Relaxed structures from a DFT study of these cases:
- O on N's site with added H near the interface of pseudomorphic Al0.25Ga0.75N on GaN(0001)
- O on N's site near the interface of pseudomorphic Al0.25Ga0.75N on GaN(0001)

They can include metastable forms and reference structures, such as a clean host or a free molecule. Learned potentials proposed many of the starting structures, and made any amorphous part.

A periodic cell (Al20Ga140HN159O), relaxed in r2SCAN:
321
Lattice="12.7344 0 0 0 11.0283 0 0 0 25.7721" pbc="T T T"
N 0.009 1.838 0.712
N 3.191 1.835 0.668
N 6.376 1.838 0.718
N 9.562 1.836 0.672
N 1.596 4.591 0.713
N 4.783 4.592 0.72
N 7.966 4.592 0.719
N 11.153 4.592 0.712
N 3.19 7.35 0.717
N 6.374 7.347 0.674
N 0.007 7.35 0.667
N 9.559 7.352 0.715
N 1.6 10.107 0.715
N 4.782 10.104 0.717
N 7.97 10.104 0.722
N 11.149 10.107 0.713
Ga 1.604 0.92 1.338
Ga 4.777 0.919 1.338
Ga 7.973 0.92 1.34
Ga 11.146 0.92 1.339
Ga 0.006 3.674 1.35
Ga 3.189 3.667 1.339
Ga 9.559 3.668 1.34
Ga 1.592 6.433 1.338
Ga 4.787 6.433 1.343
Ga 7.962 6.434 1.342
Ga 11.155 6.434 1.337
Ga 0.007 9.183 1.338
Ga 3.19 9.188 1.35
Ga 6.374 9.181 1.341
Ga 6.374 3.673 1.353
Ga 9.559 9.188 1.353
N 1.593 0.921 3.293
N 4.773 0.921 3.294
N 7.961 0.92 3.295
N 11.14 0.921 3.294
N -0.001 3.677 3.3
N 3.183 3.674 3.294
N 6.367 3.676 3.303
N 9.551 3.675 3.294
N 1.589 6.435 3.293
N 4.777 6.435 3.297
N 7.957 6.435 3.296
N 11.144 6.435 3.292
N 0 9.189 3.293
N 3.183 9.191 3.301
N 6.367 9.188 3.296
N 9.551 9.19 3.303
Ga -0.001 1.838 3.93
Ga 3.183 1.839 3.934
Ga 6.366 1.837 3.93
Ga 9.549 1.839 3.934
Ga 1.591 4.596 3.929
Ga 4.774 4.596 3.931
Ga 7.959 4.596 3.931
Ga 11.14 4.597 3.929
Ga 3.183 7.353 3.929
Ga 6.367 7.353 3.936
Ga 9.55 7.352 3.931
Ga 12.733 7.353 3.931
Ga 1.59 10.111 3.929
Ga 4.776 10.111 3.93
Ga 7.957 10.111 3.932
Ga 11.143 10.111 3.93
N 3.175 1.841 5.887
N 6.358 1.84 5.885
N 9.54 1.842 5.887
N 12.725 1.841 5.884
N 1.584 4.6 5.884
N 4.768 4.598 5.886
N 7.951 4.599 5.885
N 11.132 4.6 5.883
N 3.177 7.356 5.883
N 6.361 7.357 5.888
N 9.543 7.355 5.885
N 12.726 7.356 5.883
N 1.584 10.113 5.884
N 4.769 10.114 5.885
N 7.95 10.113 5.886
N 11.134 10.113 5.884
Ga 1.582 0.923 6.52
Ga 4.766 0.922 6.522
Ga 7.947 0.923 6.523
Ga 11.131 0.922 6.519
Ga 3.175 3.68 6.52
Ga 6.359 3.678 6.521
Ga 9.541 3.68 6.521
Ga 12.724 3.681 6.516
Ga 1.584 6.44 6.516
Ga 4.767 6.438 6.519
Ga 7.951 6.436 6.523
Ga 11.133 6.437 6.52
Ga 3.177 9.194 6.52
Ga 6.359 9.195 6.524
Ga 9.541 9.194 6.521
Ga 12.725 9.194 6.517
N 1.573 0.926 8.474
N 4.757 0.925 8.476
N 7.937 0.925 8.477
N 11.12 0.925 8.472
N 3.168 3.684 8.474
N 6.353 3.678 8.477
N 9.533 3.682 8.475
N 12.715 3.685 8.47
N 1.577 6.446 8.468
N 4.762 6.441 8.471
N 7.944 6.437 8.476
N 11.127 6.441 8.473
N 3.173 9.197 8.476
N 6.352 9.198 8.478
N 9.534 9.196 8.477
N 12.718 9.197 8.469
Ga 3.166 1.845 9.108
Ga 6.345 1.841 9.12
Ga 9.527 1.845 9.109
Ga 12.71 1.846 9.101
Ga 1.572 4.609 9.097
Ga 4.764 4.605 9.103
Ga 7.942 4.6 9.114
Ga 11.122 4.604 9.109
Ga 3.171 7.358 9.11
Ga 6.354 7.359 9.11
Ga 9.535 7.357 9.113
Ga 12.718 7.361 9.107
Ga 1.576 10.112 9.103
Ga 4.762 10.119 9.119
Ga 7.943 10.117 9.115
Ga 11.127 10.115 9.109
N 1.562 4.619 11.046
N 6.329 1.837 11.079
N 9.512 1.846 11.061
N 3.151 1.852 11.063
N 12.695 1.851 11.053
N 4.763 4.61 11.054
N 7.935 4.6 11.07
N 11.111 4.609 11.064
N 3.168 7.359 11.064
N 6.352 7.361 11.061
N 9.53 7.358 11.067
N 12.712 7.366 11.058
N 1.573 10.11 11.054
N 4.761 10.125 11.077
N 7.939 10.12 11.069
N 11.124 10.117 11.063
Ga 1.548 0.92 11.669
Ga 4.733 0.93 11.729
Ga 7.924 0.925 11.716
Ga 11.102 0.927 11.693
Ga 3.158 3.71 11.664
Ga 6.342 3.678 11.702
Ga 9.525 3.682 11.706
Ga 12.709 3.695 11.679
Ga 4.762 6.444 11.703
Ga 7.939 6.438 11.706
Ga 11.125 6.447 11.705
Ga 1.569 6.452 11.701
Ga 3.168 9.198 11.697
Ga 6.352 9.195 11.71
Ga 9.531 9.198 11.697
Ga 12.715 9.2 11.704
N 1.543 0.934 13.615
N 11.054 0.945 13.648
N 3.15 3.708 13.603
N 12.703 3.704 13.625
N 3.175 9.198 13.642
N 9.534 9.197 13.644
N 7.93 0.941 13.677
N 4.651 0.959 13.716
N 9.522 3.646 13.666
N 6.335 3.666 13.654
N 7.915 6.446 13.665
N 1.536 6.482 13.657
N 4.794 6.459 13.663
N 11.157 6.47 13.665
N 6.359 9.155 13.663
N 12.718 9.177 13.664
Al 3.053 1.917 14.168
Ga 12.675 1.861 14.224
Ga 6.298 1.829 14.318
Al 9.496 1.843 14.267
Ga 1.556 4.629 14.276
Ga 4.749 4.602 14.267
Ga 7.927 4.59 14.289
Ga 11.108 4.615 14.276
Al 6.358 7.348 14.271
Ga 3.17 7.358 14.278
Ga 9.531 7.359 14.284
Al 12.715 7.38 14.273
Ga 1.585 10.124 14.277
Ga 4.769 10.103 14.306
Ga 7.942 10.11 14.292
Ga 11.124 10.123 14.277
O 2.525 2.258 15.834
N 9.474 1.842 16.161
N 12.479 1.995 16.169
N 4.765 4.538 16.231
N 7.887 4.541 16.246
N 11.115 4.623 16.234
N 1.48 4.689 16.235
N 6.388 7.283 16.163
N 3.194 7.352 16.236
N 9.534 7.39 16.241
N 12.715 7.414 16.168
N 4.855 9.94 16.238
N 1.69 10.077 16.227
N 8.01 10.079 16.249
N 11.113 10.108 16.238
N 6.294 1.822 16.28
H 0.551 1.497 16.517
Ga 9.519 3.667 16.848
Ga 3.085 3.779 16.83
Al 12.678 3.767 16.832
Ga 4.79 6.407 16.845
Ga 11.14 6.474 16.846
Al 3.255 9.128 16.839
Ga 0.028 9.248 16.85
Al 9.564 9.185 16.846
Ga 7.923 0.904 16.864
Ga 11.023 0.917 16.853
Al 6.325 3.631 16.86
Ga 7.961 6.395 16.851
Ga 1.556 6.504 16.853
Ga 6.437 9.099 16.86
Ga 2.436 0.705 16.986
Ga 4.797 0.752 16.995
N 0.01 3.679 18.716
N 3.223 9.175 18.741
N 9.578 9.182 18.739
N 1.687 0.938 18.803
N 8.033 0.922 18.818
N 11.13 0.934 18.799
N 3.193 3.61 18.773
N 9.564 3.628 18.806
N 6.382 3.654 18.751
N 4.826 6.43 18.805
N 7.95 6.43 18.809
N 1.573 6.454 18.812
N 11.193 6.454 18.805
N 6.412 9.112 18.822
N 0.029 9.161 18.805
N 4.867 0.889 18.972
Ga 0.042 1.835 19.366
Al 3.261 1.816 19.436
Al 9.579 1.832 19.419
Ga 1.596 4.584 19.405
Ga 4.795 4.571 19.411
Ga 7.967 4.577 19.419
Ga 11.157 4.591 19.409
Ga 3.204 7.344 19.419
Al 6.393 7.322 19.421
Al 0.016 7.357 19.411
Ga 9.567 7.352 19.415
Ga 1.631 10.097 19.418
Ga 7.992 10.091 19.424
Ga 11.161 10.103 19.413
Ga 6.44 1.835 19.477
Ga 4.823 10.055 19.466
N 3.217 1.836 21.319
N 9.578 1.831 21.306
N 0.029 1.868 21.34
N 0.017 7.35 21.3
N 6.387 7.334 21.309
N 6.414 1.877 21.425
N 1.579 4.567 21.36
N 4.825 4.563 21.369
N 7.946 4.568 21.377
N 11.194 4.57 21.365
N 3.202 7.378 21.375
N 9.569 7.384 21.372
N 1.651 10.082 21.373
N 4.769 10.059 21.414
N 8.014 10.081 21.382
N 11.131 10.085 21.37
Ga 1.622 0.92 21.968
Ga 4.804 0.909 21.979
Ga 8.001 0.912 21.998
Ga 11.167 0.92 21.968
Al 0.019 3.665 21.963
Ga 3.201 3.663 21.984
Al 6.389 3.675 21.995
Ga 9.57 3.662 21.978
Ga 1.6 6.428 21.972
Ga 4.799 6.425 21.98
Ga 7.974 6.427 21.981
Ga 11.167 6.431 21.974
Ga 0.021 9.179 21.976
Al 3.202 9.175 21.992
Ga 6.397 9.162 21.995
Al 9.574 9.183 21.98
N 1.642 0.935 23.927
N 4.758 0.932 23.938
N 8.016 0.93 23.949
N 11.127 0.936 23.926
N 3.197 3.633 23.936
N 9.565 3.631 23.933
N 0.014 3.669 23.858
N 6.38 3.677 23.883
N 1.569 6.446 23.929
N 4.823 6.447 23.935
N 7.94 6.448 23.936
N 11.192 6.448 23.93
N 0.015 9.146 23.931
N 6.387 9.14 23.946
N 3.195 9.181 23.88
N 9.568 9.184 23.871
Ga 0.017 1.838 24.532
Al 3.199 1.832 24.542
Ga 6.383 1.838 24.537
Al 9.57 1.833 24.547
Ga 1.598 4.587 24.533
Ga 4.791 4.59 24.543
Ga 7.971 4.589 24.541
Ga 11.162 4.587 24.531
Al 0.013 7.348 24.541
Ga 3.195 7.348 24.538
Ga 9.566 7.351 24.536
Ga 1.608 10.104 24.536
Ga 4.787 10.1 24.537
Ga 7.981 10.099 24.544
Ga 11.155 10.104 24.533
Al 6.381 7.343 24.55

A periodic cell (Al20Ga140HN159O, charge +2), relaxed in r2SCAN:
321
Lattice="12.7344 0 0 0 11.0283 0 0 0 25.7721" pbc="T T T"
N 0 1.84 0.718
N 3.183 1.838 0.674
N 6.366 1.84 0.717
N 9.55 1.838 0.671
N 1.59 4.594 0.718
N 4.776 4.594 0.717
N 7.956 4.594 0.715
N 11.144 4.594 0.716
N 0 7.353 0.672
N 3.183 7.354 0.718
N 6.366 7.353 0.67
N 9.55 7.354 0.715
N 1.593 10.109 0.718
N 4.773 10.109 0.718
N 7.96 10.108 0.716
N 11.141 10.109 0.717
Ga 1.596 0.922 1.345
Ga 4.769 0.922 1.344
Ga 7.963 0.922 1.341
Ga 11.136 0.922 1.343
Ga 3.183 3.67 1.344
Ga 9.55 3.67 1.341
Ga 1.586 6.436 1.343
Ga 4.78 6.436 1.342
Ga 7.953 6.436 1.34
Ga 11.147 6.436 1.341
Ga -0.001 9.184 1.343
Ga 6.366 9.184 1.342
Ga -0.001 3.676 1.355
Ga 6.366 3.676 1.353
Ga 3.183 9.19 1.355
Ga 9.55 9.19 1.353
N 1.592 0.92 3.302
N 4.771 0.92 3.3
N 7.958 0.92 3.297
N 11.139 0.92 3.299
N 3.182 3.673 3.3
N 6.365 3.676 3.305
N 9.549 3.674 3.297
N 12.733 3.675 3.307
N 1.589 6.434 3.299
N 4.775 6.434 3.298
N 7.955 6.434 3.295
N 11.143 6.434 3.297
N -0.001 9.188 3.299
N 3.182 9.191 3.308
N 6.365 9.188 3.297
N 9.549 9.191 3.304
Ga 3.182 1.838 3.937
Ga 6.365 1.837 3.93
Ga 9.548 1.838 3.932
Ga 12.733 1.837 3.933
Ga 1.591 4.595 3.931
Ga 4.773 4.595 3.93
Ga 7.958 4.596 3.928
Ga 11.14 4.596 3.929
Ga 3.182 7.351 3.93
Ga 6.366 7.352 3.932
Ga 9.549 7.351 3.927
Ga 12.732 7.352 3.933
Ga 1.589 10.11 3.933
Ga 4.775 10.11 3.931
Ga 7.956 10.11 3.928
Ga 11.141 10.109 3.929
N 3.18 1.837 5.898
N 6.363 1.837 5.891
N 9.547 1.837 5.89
N 12.733 1.837 5.896
N 1.591 4.594 5.893
N 4.772 4.594 5.891
N 7.956 4.595 5.887
N 11.14 4.595 5.889
N 3.182 7.352 5.891
N 6.365 7.352 5.889
N 9.548 7.352 5.886
N 12.732 7.352 5.891
N 1.59 10.11 5.896
N 4.773 10.11 5.893
N 7.956 10.109 5.888
N 11.141 10.109 5.89
Ga 1.589 0.918 6.522
Ga 4.774 0.919 6.519
Ga 7.955 0.918 6.515
Ga 11.137 0.918 6.514
Ga 3.182 3.676 6.519
Ga 6.365 3.676 6.516
Ga 9.547 3.677 6.513
Ga 12.731 3.678 6.515
Ga 1.59 6.433 6.515
Ga 4.774 6.432 6.516
Ga 7.957 6.433 6.514
Ga 11.138 6.433 6.513
Ga 3.183 9.189 6.517
Ga 6.366 9.189 6.515
Ga 9.547 9.189 6.513
Ga 12.73 9.189 6.515
N 1.587 0.918 8.5
N 4.771 0.919 8.487
N 7.953 0.918 8.477
N 11.136 0.918 8.481
N 3.182 3.673 8.487
N 6.364 3.675 8.481
N 9.546 3.677 8.474
N 12.73 3.678 8.485
N 1.59 6.431 8.477
N 4.774 6.431 8.478
N 7.956 6.433 8.475
N 11.138 6.434 8.474
N 3.182 9.188 8.487
N 6.364 9.19 8.477
N 9.546 9.19 8.477
N 12.731 9.188 8.482
Ga 3.186 1.84 9.101
Ga 6.367 1.838 9.104
Ga 9.541 1.841 9.096
Ga 12.719 1.842 9.091
Ga 1.591 4.598 9.102
Ga 4.776 4.596 9.104
Ga 7.957 4.598 9.102
Ga 11.131 4.599 9.097
Ga 3.183 7.344 9.1
Ga 12.73 7.346 9.097
Ga 6.367 7.351 9.1
Ga 9.546 7.351 9.101
Ga 1.587 10.098 9.094
Ga 4.779 10.108 9.103
Ga 7.955 10.109 9.102
Ga 11.136 10.107 9.098
N 3.173 1.833 11.103
N 6.361 1.836 11.071
N 9.541 1.841 11.058
N 12.72 1.841 11.087
N 1.595 4.597 11.072
N 4.771 4.592 11.072
N 7.958 4.598 11.066
N 11.131 4.599 11.062
N 3.184 7.344 11.065
N 12.732 7.347 11.06
N 6.366 7.351 11.061
N 9.546 7.351 11.064
N 1.587 10.102 11.09
N 4.78 10.111 11.072
N 7.955 10.111 11.066
N 11.14 10.109 11.066
Ga 1.571 0.913 11.577
Ga 4.785 0.911 11.698
Ga 7.955 0.917 11.692
Ga 11.114 0.912 11.681
Ga 3.183 3.689 11.699
Ga 6.37 3.678 11.686
Ga 9.543 3.677 11.695
Ga 12.725 3.7 11.669
Ga 1.589 6.438 11.695
Ga 4.782 6.433 11.692
Ga 7.956 6.434 11.697
Ga 11.134 6.436 11.691
Ga 3.2 9.176 11.673
Ga 6.373 9.184 11.696
Ga 9.543 9.187 11.685
Ga 12.715 9.175 11.685
N 6.373 3.676 13.641
N 12.724 3.72 13.626
N 3.215 9.163 13.629
N 9.552 9.195 13.639
N 4.762 0.934 13.68
N 7.987 0.933 13.66
N 11.085 0.932 13.652
N 9.549 3.641 13.662
N 3.192 3.653 13.682
N 4.818 6.448 13.661
N 1.563 6.453 13.665
N 7.93 6.453 13.662
N 11.164 6.46 13.658
N 12.722 9.14 13.656
N 6.373 9.154 13.664
N 1.654 0.944 13.776
Al 3.272 1.884 14.236
Ga 6.391 1.845 14.274
Al 9.524 1.844 14.263
Ga 12.577 1.944 14.253
Ga 1.592 4.608 14.277
Ga 4.8 4.609 14.274
Ga 7.962 4.603 14.279
Ga 11.115 4.625 14.28
Ga 3.201 7.323 14.28
Al 12.723 7.333 14.264
Al 6.376 7.353 14.264
Ga 9.544 7.36 14.28
Ga 1.609 9.947 14.257
Ga 4.793 10.099 14.277
Ga 7.962 10.108 14.279
Ga 11.134 10.104 14.284
H 1.437 0.885 14.777
O 3.192 1.842 16.124
N 9.554 1.843 16.157
N 0.018 1.876 16.21
N 6.364 1.879 16.233
N 1.565 4.569 16.232
N 4.809 4.571 16.233
N 7.929 4.579 16.235
N 11.178 4.577 16.233
N 0.004 7.352 16.157
N 3.186 7.388 16.235
N 6.368 7.352 16.16
N 9.553 7.39 16.235
N 1.634 10.102 16.216
N 4.74 10.098 16.233
N 7.991 10.095 16.236
N 11.117 10.094 16.235
Al 9.55 9.188 16.845
Ga 1.518 0.873 16.927
Ga 4.861 0.875 16.88
Ga 7.979 0.92 16.853
Ga 11.12 0.918 16.853
Al 6.378 3.682 16.851
Ga 9.551 3.675 16.851
Al 12.732 3.687 16.851
Ga 3.189 3.769 16.879
Ga 1.584 6.449 16.853
Ga 4.792 6.449 16.854
Ga 7.958 6.438 16.85
Ga 11.144 6.439 16.852
Al 3.193 9.184 16.852
Ga 6.382 9.174 16.852
Ga 12.722 9.171 16.853
N 0.002 3.674 18.73
N 6.369 3.677 18.732
N 3.183 9.191 18.731
N 9.553 9.193 18.73
N 1.631 0.942 18.81
N 4.736 0.943 18.79
N 7.992 0.94 18.799
N 11.115 0.941 18.796
N 3.185 3.629 18.789
N 9.553 3.639 18.799
N 1.561 6.449 18.798
N 4.809 6.45 18.799
N 7.927 6.455 18.799
N 11.178 6.454 18.799
N 0.006 9.155 18.797
N 6.366 9.155 18.798
Al 3.192 1.842 19.427
Al 9.551 1.842 19.416
Ga 6.378 1.853 19.425
Ga 12.72 1.857 19.436
Ga 1.578 4.594 19.425
Ga 4.794 4.595 19.425
Ga 7.958 4.596 19.419
Ga 11.145 4.596 19.419
Al 0 7.351 19.416
Ga 3.186 7.355 19.422
Al 6.371 7.353 19.416
Ga 9.552 7.361 19.418
Ga 1.601 10.087 19.436
Ga 4.77 10.097 19.425
Ga 7.968 10.106 19.419
Ga 11.136 10.105 19.42
N 3.185 1.839 21.297
N 9.553 1.838 21.296
N 0.002 7.354 21.296
N 6.367 7.353 21.296
N 0.002 1.876 21.371
N 6.366 1.876 21.366
N 1.561 4.575 21.366
N 4.807 4.575 21.366
N 7.927 4.576 21.366
N 11.178 4.577 21.366
N 3.184 7.391 21.366
N 9.552 7.391 21.366
N 1.626 10.092 21.371
N 4.742 10.093 21.366
N 7.992 10.091 21.365
N 11.112 10.091 21.366
Ga 1.6 0.924 21.99
Ga 4.771 0.923 21.988
Ga 7.968 0.923 21.983
Ga 11.134 0.922 21.986
Al 0 3.679 21.986
Ga 3.185 3.67 21.988
Al 6.369 3.677 21.983
Ga 9.552 3.669 21.982
Ga 1.585 6.439 21.984
Ga 4.784 6.439 21.984
Ga 7.953 6.438 21.981
Ga 11.15 6.438 21.982
Al 3.186 9.19 21.986
Ga 6.37 9.182 21.983
Al 9.551 9.19 21.981
Ga 12.732 9.181 21.986
N 1.627 0.94 23.933
N 4.74 0.94 23.932
N 7.993 0.94 23.93
N 11.108 0.94 23.932
N 3.183 3.636 23.933
N 9.551 3.636 23.93
N 0.001 3.676 23.869
N 6.366 3.676 23.867
N 1.557 6.453 23.931
N 4.81 6.453 23.931
N 7.924 6.454 23.93
N 11.178 6.454 23.93
N 0 9.151 23.932
N 3.184 9.191 23.87
N 6.366 9.151 23.93
N 9.551 9.191 23.867
Ga -0.001 1.843 24.543
Ga 6.368 1.843 24.541
Al 9.55 1.839 24.548
Ga 1.587 4.593 24.543
Ga 4.78 4.593 24.542
Ga 7.955 4.594 24.539
Ga 11.146 4.594 24.541
Al 0 7.352 24.549
Ga 3.184 7.357 24.542
Al 6.367 7.353 24.547
Ga 9.551 7.357 24.539
Ga 1.596 10.107 24.543
Ga 4.772 10.107 24.543
Ga 7.963 10.107 24.54
Ga 11.138 10.107 24.542
Al 3.184 1.838 24.552

A periodic cell (Al20Ga140HN159O, charge +2), relaxed in r2SCAN:
321
Lattice="12.7344 0 0 0 11.0283 0 0 0 25.7721" pbc="T T T"
N -0.001 1.84 0.718
N 3.182 1.838 0.674
N 6.365 1.84 0.718
N 9.55 1.838 0.67
N 1.589 4.594 0.719
N 4.775 4.594 0.719
N 7.956 4.594 0.716
N 11.143 4.594 0.716
N -0.001 7.352 0.671
N 3.183 7.354 0.718
N 6.365 7.352 0.671
N 9.55 7.354 0.715
N 1.593 10.108 0.717
N 4.772 10.108 0.717
N 7.959 10.108 0.715
N 11.14 10.108 0.715
Ga 1.596 0.922 1.344
Ga 4.769 0.922 1.344
Ga 7.963 0.922 1.341
Ga 11.136 0.922 1.341
Ga 3.182 3.67 1.345
Ga 9.55 3.67 1.341
Ga 1.585 6.436 1.343
Ga 4.779 6.436 1.343
Ga 7.953 6.436 1.341
Ga 11.146 6.436 1.341
Ga 6.366 9.184 1.342
Ga 12.733 9.184 1.342
Ga 6.366 3.676 1.355
Ga 12.733 3.676 1.355
Ga 3.182 9.19 1.355
Ga 9.55 9.19 1.351
N 1.593 0.921 3.3
N 4.771 0.921 3.3
N 7.959 0.921 3.297
N 11.14 0.921 3.297
N 0 3.676 3.307
N 3.182 3.674 3.302
N 6.365 3.676 3.307
N 9.549 3.675 3.297
N 1.589 6.434 3.3
N 4.776 6.434 3.3
N 7.955 6.435 3.296
N 11.143 6.435 3.296
N -0.001 9.189 3.297
N 3.182 9.191 3.307
N 6.365 9.189 3.297
N 9.549 9.191 3.303
Ga 3.182 1.839 3.937
Ga 6.366 1.837 3.931
Ga 9.55 1.838 3.932
Ga 12.733 1.837 3.931
Ga 1.591 4.596 3.933
Ga 4.773 4.596 3.933
Ga 7.959 4.596 3.928
Ga 11.14 4.596 3.928
Ga 3.182 7.352 3.931
Ga 6.366 7.353 3.932
Ga 9.55 7.352 3.927
Ga 12.733 7.353 3.932
Ga 1.59 10.111 3.931
Ga 4.775 10.111 3.931
Ga 7.957 10.11 3.928
Ga 11.142 10.11 3.928
N 0 1.838 5.892
N 3.182 1.841 5.899
N 6.365 1.838 5.892
N 9.55 1.839 5.889
N 1.592 4.596 5.896
N 4.773 4.596 5.896
N 7.958 4.596 5.888
N 11.142 4.596 5.888
N -0.001 7.354 5.891
N 3.183 7.354 5.892
N 6.366 7.354 5.891
N 9.55 7.353 5.886
N 1.591 10.112 5.891
N 4.774 10.112 5.891
N 7.958 10.111 5.887
N 11.142 10.111 5.887
Ga 1.59 0.92 6.519
Ga 4.775 0.92 6.519
Ga 7.959 0.919 6.515
Ga 11.14 0.919 6.515
Ga 3.182 3.678 6.521
Ga 6.368 3.677 6.515
Ga 9.55 3.677 6.513
Ga 12.731 3.677 6.515
Ga 1.59 6.436 6.515
Ga 4.775 6.436 6.515
Ga 7.959 6.435 6.513
Ga 11.14 6.435 6.513
Ga 3.182 9.193 6.516
Ga 6.367 9.193 6.515
Ga 9.55 9.191 6.514
Ga 12.732 9.193 6.515
N 1.592 0.921 8.488
N 4.772 0.921 8.488
N 7.958 0.92 8.477
N 11.141 0.92 8.477
N 3.182 3.679 8.5
N 6.368 3.677 8.485
N 9.55 3.677 8.474
N 12.731 3.677 8.485
N 1.589 6.437 8.482
N 4.776 6.437 8.482
N 7.959 6.436 8.474
N 11.14 6.436 8.474
N 3.182 9.193 8.482
N 6.366 9.194 8.477
N 9.549 9.192 8.477
N 12.733 9.194 8.477
Ga 3.182 1.833 9.101
Ga 6.37 1.835 9.102
Ga 9.55 1.84 9.099
Ga 12.729 1.835 9.102
Ga 1.581 4.604 9.092
Ga 4.784 4.604 9.092
Ga 7.965 4.601 9.097
Ga 11.135 4.601 9.097
Ga 3.182 7.356 9.099
Ga 6.372 7.358 9.097
Ga 9.55 7.354 9.101
Ga 12.727 7.358 9.097
Ga 1.588 10.108 9.104
Ga 4.777 10.108 9.104
Ga 7.959 10.112 9.102
Ga 11.14 10.112 9.102
N 3.182 1.847 11.103
N 6.367 1.833 11.071
N 9.55 1.84 11.061
N 12.732 1.833 11.071
N 1.585 4.604 11.088
N 4.78 4.604 11.088
N 7.964 4.601 11.061
N 11.135 4.601 11.062
N 3.183 7.354 11.067
N 6.371 7.357 11.059
N 9.55 7.352 11.065
N 12.728 7.357 11.059
N 1.589 10.113 11.073
N 4.776 10.113 11.073
N 7.958 10.112 11.066
N 11.141 10.112 11.066
Ga 3.183 3.695 11.572
Ga 1.577 0.913 11.698
Ga 4.787 0.913 11.699
Ga 7.967 0.916 11.696
Ga 11.132 0.916 11.696
Ga 6.388 3.67 11.671
Ga 9.549 3.674 11.691
Ga 12.711 3.67 11.671
Ga 7.961 6.437 11.695
Ga 11.138 6.437 11.695
Ga 1.583 6.458 11.684
Ga 4.782 6.458 11.684
Ga 3.182 9.194 11.686
Ga 6.373 9.192 11.693
Ga 9.55 9.19 11.686
Ga 12.725 9.192 11.693
N 6.403 3.661 13.627
N 12.696 3.661 13.627
N 3.182 9.183 13.642
N 9.549 9.189 13.639
N 1.612 0.92 13.681
N 4.753 0.92 13.681
N 7.991 0.934 13.663
N 11.108 0.934 13.664
N 9.549 3.633 13.657
N 7.929 6.448 13.662
N 11.17 6.448 13.662
N 1.55 6.472 13.654
N 4.814 6.472 13.655
N 6.374 9.157 13.661
N 12.725 9.157 13.661
N 3.182 3.61 13.778
Al 3.182 1.736 14.235
Ga 6.383 1.827 14.276
Al 9.549 1.835 14.264
Ga 12.717 1.828 14.277
Ga 7.988 4.599 14.28
Ga 11.11 4.598 14.28
Ga 1.434 4.667 14.255
Ga 4.931 4.667 14.255
Ga 3.182 7.353 14.284
Al 6.387 7.369 14.264
Ga 9.55 7.356 14.279
Al 12.712 7.368 14.264
Ga 1.581 10.082 14.273
Ga 4.784 10.082 14.274
Ga 7.966 10.109 14.279
Ga 11.133 10.109 14.279
H 3.182 3.815 14.783
O 3.182 1.827 16.124
N 9.549 1.839 16.159
N 0.008 1.873 16.233
N 6.357 1.874 16.232
N 1.566 4.561 16.214
N 4.798 4.56 16.214
N 7.924 4.573 16.234
N 11.175 4.574 16.234
N 0 7.346 16.157
N 6.365 7.346 16.157
N 3.183 7.381 16.236
N 9.55 7.385 16.235
N 1.628 10.09 16.233
N 4.736 10.09 16.233
N 7.987 10.09 16.236
N 11.112 10.09 16.236
Al 9.549 9.186 16.844
Ga 1.509 0.866 16.879
Ga 4.854 0.867 16.878
Ga 7.978 0.916 16.851
Ga 11.12 0.915 16.852
Al 6.377 3.671 16.852
Ga 9.549 3.667 16.854
Al 12.722 3.672 16.852
Ga 3.182 3.762 16.928
Ga 1.579 6.45 16.854
Ga 4.786 6.45 16.854
Ga 7.957 6.434 16.851
Ga 11.142 6.434 16.851
Al 3.182 9.182 16.851
Ga 6.378 9.172 16.852
Ga 12.72 9.172 16.852
N 0.001 3.674 18.73
N 6.363 3.674 18.73
N 3.182 9.184 18.731
N 9.549 9.189 18.73
N 1.631 0.939 18.789
N 4.733 0.939 18.789
N 7.988 0.937 18.798
N 11.111 0.937 18.798
N 3.182 3.629 18.811
N 9.549 3.636 18.8
N 1.558 6.444 18.797
N 4.806 6.444 18.797
N 7.924 6.45 18.799
N 11.175 6.45 18.799
N 0.001 9.15 18.798
N 6.363 9.15 18.798
Al 3.182 1.827 19.427
Ga 6.374 1.848 19.425
Al 9.55 1.837 19.416
Ga 12.725 1.848 19.425
Ga 1.566 4.595 19.437
Ga 4.798 4.596 19.437
Ga 7.956 4.593 19.419
Ga 11.143 4.593 19.42
Al 6.369 7.35 19.416
Al 12.73 7.35 19.416
Ga 3.182 7.353 19.423
Ga 9.55 7.359 19.417
Ga 1.598 10.092 19.425
Ga 4.767 10.092 19.425
Ga 7.966 10.103 19.419
Ga 11.133 10.102 19.419
N 3.182 1.835 21.297
N 9.55 1.836 21.296
N 0.001 7.35 21.296
N 6.364 7.35 21.296
N 0.001 1.874 21.366
N 6.364 1.873 21.366
N 1.559 4.573 21.372
N 4.806 4.573 21.372
N 7.924 4.573 21.366
N 11.175 4.574 21.366
N 3.182 7.388 21.367
N 9.55 7.388 21.365
N 1.624 10.09 21.366
N 4.741 10.09 21.366
N 7.99 10.088 21.365
N 11.109 10.088 21.365
Ga 1.596 0.92 21.988
Ga 4.768 0.92 21.988
Ga 7.966 0.92 21.983
Ga 11.133 0.92 21.983
Ga 3.182 3.665 21.99
Al 6.368 3.674 21.986
Ga 9.55 3.666 21.982
Al 12.731 3.674 21.986
Ga 1.583 6.438 21.987
Ga 4.782 6.438 21.987
Ga 7.952 6.436 21.982
Ga 11.148 6.436 21.982
Al 3.182 9.188 21.983
Ga 6.368 9.18 21.983
Al 9.55 9.188 21.98
Ga 12.731 9.18 21.983
N 1.626 0.938 23.932
N 4.739 0.938 23.932
N 7.992 0.938 23.93
N 11.107 0.938 23.93
N 3.182 3.634 23.934
N 9.549 3.635 23.93
N -0.001 3.674 23.869
N 6.365 3.674 23.869
N 1.556 6.452 23.933
N 4.809 6.452 23.933
N 7.923 6.452 23.93
N 11.177 6.452 23.93
N -0.001 9.149 23.93
N 6.365 9.149 23.93
N 3.182 9.189 23.868
N 9.549 9.189 23.866
Ga 6.367 1.841 24.543
Al 9.55 1.837 24.547
Ga 12.733 1.841 24.543
Ga 1.586 4.591 24.544
Ga 4.779 4.592 24.543
Ga 7.954 4.592 24.54
Ga 11.145 4.592 24.54
Ga 3.182 7.356 24.543
Al 6.367 7.351 24.549
Ga 9.55 7.356 24.539
Al 12.733 7.351 24.549
Ga 1.595 10.105 24.542
Ga 4.77 10.105 24.542
Ga 7.962 10.106 24.539
Ga 11.137 10.106 24.539
Al 3.182 1.836 24.552
